DFT results

According to HSE06 with PBEsol spin-orbit shift, WSe2, doped with 10^20.54 cm⁻³ Nb, grown at 1100 °C with anion share 0.6 has an acceptor binding energy of 0.139 eV.